r²SCAN run on Si9C (R3m), neutral Si vacancy (site 8 of 9), 40-atom cell finished: DOS within ~0.4 eV of E_F = 0.111 states/eV per atom
PBEsol run on diamond cubic Si (No. 227), (111) facet, 9.4 Å thick hydrogen-passivated film finished: ionization energy = 4.78 eV
r²SCAN run on half-Heusler CoSbZr, Si atom occupying a Sb lattice site, 1 of 8 replaced (remark: doubtful) finished: total magnetic moment per cell = 0.425 μB, highest spin moment of any atom = 0.065 μB
SevenNet-l3i5 (machine-learned potential) run on CdGeP2 chalcopyrite, (110) facet, 4.0 Å thick finished: E_surf = 0.48 J m⁻²
r²SCAN run on CN3Ti8 (No. 65), (100) facet, 10.4 Å thick (remark: doubtful: it includes the strain energy of another functional's geometry) finished: E_surf = 2.59 J m⁻²
PET-OMAD-S (machine-learned potential) run on blue gold (AuIn2), (110) facet, 11.5 Å thick finished: E_surf = 0.70 J m⁻²
AM05 run on MgO6Si2Zn (No. 146) finished: theoretical energy gap = 4.34 eV
rev-vdW-DF2 run on TiPtS2Se2 (P-3m1), Ga substituting for Pt, 1 in 4 finished: substitution energy = -0.17 eV
MS2 run on Ba3HfO9Zr2 (No. 164), Sr atom occupying a Ba lattice site (site 2 of 2), 1 of 6 replaced (remark: doubtful) finished: theoretical largest E_g near the Fermi energy = 3.542 eV
PW91 run on Hf3ZrO8 (Amm2), neutral O vacancy (site 3 of 6), 24-atom cell finished: theoretical largest E_g near the Fermi energy = 2.799 eV, theoretical E_gap (HOMO-LUMO) = 1.209 eV
PBE run on TiW (No. 65) finished: DOS within ~0.4 eV of E_F = 1.196 states/eV per atom
PW91 run on Tl2VCS (P-6m2), (11-20) surface, 6.8 Å film (remark: doubtful) finished: magnetization M = 0.17 Bohr magnetons per atom
WC run on chalcopyrite AgInS2 (I-42d) finished: theoretical largest E_g near the Fermi energy = 0.258 eV, theoretical E_gap (HOMO-LUMO) = 0.258 eV [expt.: band gap = 1.87 eV (tetragonal chalcopyrite)]
PW91 run on TiSi2, (001) film, about 9 Å thick finished: DOS within ~0.2 eV of E_F = 0.808 states/eV per atom
r²SCAN run on VZr2NbO8 (I-4) finished: m_e* = 1.42 m0
PBEsol run on C2NbSi (No. 186) finished: DOS within ~0.2 eV of E_F = 0.418 states/eV per atom
PBE+D3(BJ) run on LiMg2Sn (No. 8), (010) facet, 9.7 Å thick (remark: doubtful: it includes the strain energy of another functional's geometry) finished: E_surf = 0.82 J m⁻²
r²SCAN run on SnGe5Si2 (P3m1), neutral Sn-on-Ge antisite (next to 4 Si), 32-atom cell finished: DOS within ~0.4 eV of E_F = 0.062 states/eV per atom
PBE run on TaNbC2 (C2/m), (010) surface, 4.7 Å film finished: E_surf = 3.29 J m⁻²
PBE run on Sb3V3N8 (R3), Ge substituting for N (next to 3 V), 1 in 16 finished: total magnetic moment per cell = 0.925 μB, highest spin moment of any atom = 0.180 μB
revTPSS run on AlLiO2 (No. 92), (001) facet, 9.4 Å thick (remark: doubtful: it includes the strain energy of another functional's geometry) finished: E_surf = 1.66 J m⁻²
PBEsol run on Al4Ba (No. 139), (100) facet, 9.2 Å thick (remark: doubtful: it includes the strain energy of another functional's geometry) finished: E_surf = 0.97 J m⁻²
PBE+D3(BJ) run on Bi2Sb2Se3Te3 (Cm) finished: atomic volume = 29.8 Å³ per atom
r²SCAN0 run on B3 AlAs, neutral Al-on-As antisite defect, 54-atom simulation cell (remark: doubtful) finished: theoretical largest E_g near the Fermi energy = 1.057 eV, total magnetic moment per cell = 2 μB [expt.: undoped AlAs (F-43m): band gap = 2.2 eV (298 K)]
r²SCAN+D3(BJ) run on In6Te2Se3S (Cm), sheet, 2 layers finished: ionization energy = 5.69 eV
PBEsol run on CNNb2 (No. 59) finished: DOS within ~0.4 eV of E_F = 0.409 states/eV per atom
r²SCAN run on ordered GaP0.75As0.25 (No. 38), Ge atom occupying a Ga lattice site (next to 2 As and 2 P), 1 of 16 replaced finished: lattice constant a = 3.935 Å, lattice parameter b = 7.788 Å, cell length c = 10.94 Å, average bond length at the dopant site (4 nearest neighbors) = 2.419 Å, per-atom volume change ΔV/V_0 = 0.479 %
PBEsol run on Mo2Ta (No. 63), (001) facet, 6.7 Å thick (remark: doubtful) finished: DOS within ~0.2 eV of E_F = 1.101 states/eV per atom
LDA run on S4SnTi (No. 74), (110) facet, 10.2 Å thick (remark: doubtful: it includes the strain energy of another functional's geometry) finished: E_surf = 0.43 J m⁻²
PBE run on PdSe2 (Pa-3), (001) surface, 9.4 Å film finished: average nearest-neighbour interatomic distance = 2.475 Å, distance between the top and bottom atomic planes of the slab = 7.870 Å, min. internuclear distance = 2.402 Å
r²SCAN run on TaW2C3 (P-6m2), neutral C vacancy (next to 6 W), 24-atom cell finished: DOS within ~0.4 eV of E_F = 0.308 states/eV per atom
PBE run on Ge11Si4C (Pm), neutral Ge vacancy (site 7 of 11), 32-atom cell finished: average displacement of first-nearest-neighbor atoms away from the defect site = 0.291 Å, maximum host-atom displacement = 0.757 Å